{"compound": "Mg5MnS6", "space_group": "C2/m, no. 12", "system": "Fe-for-Mn substitution (Fe_Mn), sublattice concentration 1/4", "method": "r2SCAN", "net magnetic moment of the simulation cell (spin only) [Bohr magnetons]": 19, "maximum site-projected spin moment [Bohr magnetons]": 4.500}
{"compound": "ordered Mg0.5Zn0.5Se", "space_group": "P3m1, no. 156", "system": "Sb-for-Se substitution (Sb_Se) (site 6 of 6), 5.56% Sb substitution", "method": "PBEsol", "net magnetic moment of the simulation cell (spin only) [Bohr magnetons]": 1, "maximum site-projected spin moment [Bohr magnetons]": 0.193}
{"compound": "alpha-magnesium sesquicarbide", "system": "Li-for-Mg substitution (Li_Mg), sublattice concentration 1/16", "method": "HSE06", "remark": "doubtful", "net magnetic moment of the simulation cell (spin only) [Bohr magnetons]": 0.249, "maximum site-projected spin moment [Bohr magnetons]": 0.028}
{"compound": "strontium molybdate", "space_group": "C2/c, no. 15", "system": "Zr-for-Mo substitution (Zr_Mo), sublattice concentration 1/4", "method": "BEEF-vdW", "net magnetic moment of the simulation cell (spin only) [Bohr magnetons]": 2, "maximum site-projected spin moment [Bohr magnetons]": 0.522}
{"compound": "RuIr3Co3", "space_group": "P63/m, no. 176", "system": "neutral vacancy on the Ir sublattice (V_Ir), 28-atom simulation cell", "method": "HSE06", "remark": "doubtful", "net magnetic moment of the simulation cell (spin only) [Bohr magnetons]": 37.29}
{"compound": "YLuO3", "space_group": "R-3, no. 148", "system": "Sr-for-Y substitution (Sr_Y), sublattice concentration 1/6", "method": "LDA", "remark": "doubtful: the moment doesn't fit the electron count, so bands are partly filled on this k-mesh", "net magnetic moment of the simulation cell (spin only) [Bohr magnetons]": 0.900, "maximum site-projected spin moment [Bohr magnetons]": 0.110}
{"compound": "AlGeTe3", "system": "neutral vacancy on the Al sublattice (V_Al) in a sheet, 40-atom simulation cell", "method": "LDA", "remark": "doubtful: the moment doesn't fit the electron count, so bands are partly filled on this k-mesh", "net magnetic moment of the simulation cell (spin only) [Bohr magnetons]": 1.736, "maximum site-projected spin moment [Bohr magnetons]": 0.091}
{"compound": "Sc3In2GaN6", "space_group": "P-3m1, no. 164", "system": "C-for-N substitution (C_N) (next to 3 Ga and 3 In), sublattice concentration 1/18", "method": "r2SCAN+D3(BJ)", "net magnetic moment of the simulation cell (spin only) [Bohr magnetons]": 1, "maximum site-projected spin moment [Bohr magnetons]": 0.350}
{"compound": "α′-gallium sesquisulfide", "space_group": "Cc, no. 9", "system": "Sb-for-S substitution (Sb_S) (site 1 of 3), sublattice concentration 1/24", "method": "r2SCAN+D4", "net magnetic moment of the simulation cell (spin only) [Bohr magnetons]": 1, "maximum site-projected spin moment [Bohr magnetons]": 0.311}
{"compound": "MgZnSnO4", "space_group": "Cm, no. 8", "system": "neutral vacancy on the Sn sublattice (V_Sn) (6-fold site), 28-atom simulation cell", "method": "optB88-vdW", "remark": "doubtful: the moment doesn't fit the electron count, so bands are partly filled on this k-mesh", "net magnetic moment of the simulation cell (spin only) [Bohr magnetons]": 2.814, "maximum site-projected spin moment [Bohr magnetons]": 0.561}
{"compound": "zincblende mercuric selenide", "system": "Re-for-Hg substitution (Re_Hg), sublattice concentration 1/16", "method": "PBEsol", "remark": "doubtful: the moment doesn't fit the electron count, so bands are partly filled on this k-mesh", "net magnetic moment of the simulation cell (spin only) [Bohr magnetons]": 0.680, "maximum site-projected spin moment [Bohr magnetons]": 0.138}
{"compound": "GeAs2Te4", "space_group": "R-3m, no. 166", "system": "Re-for-Ge substitution (Re_Ge), sublattice concentration 1/4", "method": "rVV10", "net magnetic moment of the simulation cell (spin only) [Bohr magnetons]": 1.064, "maximum site-projected spin moment [Bohr magnetons]": 0.761}
{"compound": "SrBi2O4", "space_group": "C2/m", "system": "Mg substituting for Bi (site 2 of 2), 1 in 8", "method": "r2SCAN", "net magnetic moment of the simulation cell (spin only) [Bohr magnetons]": 1, "maximum site-projected spin moment [Bohr magnetons]": 0.787}
{"compound": "fergusonite yttrium niobate", "space_group": "C2/c, no. 15", "system": "Re-for-Y substitution (Re_Y), sublattice concentration 1/8", "method": "PBEsol", "net magnetic moment of the simulation cell (spin only) [Bohr magnetons]": 2}
{"compound": "magnesium orthosilicate", "space_group": "Cmc21, no. 36", "system": "Ga-for-Si substitution (Ga_Si), sublattice concentration 1/6", "method": "LDA", "remark": "doubtful: the moment doesn't fit the electron count, so bands are partly filled on this k-mesh", "net magnetic moment of the simulation cell (spin only) [Bohr magnetons]": 0.677, "maximum site-projected spin moment [Bohr magnetons]": 0.113}
{"compound": "ordered Sn0.25Ge0.375Si0.375", "space_group": "Amm2, no. 38", "system": "neutral H at an interstitial site (H_i), 32-atom simulation cell", "method": "PBEsol", "remark": "doubtful", "net magnetic moment of the simulation cell (spin only) [Bohr magnetons]": 0.333, "maximum site-projected spin moment [Bohr magnetons]": 0.020}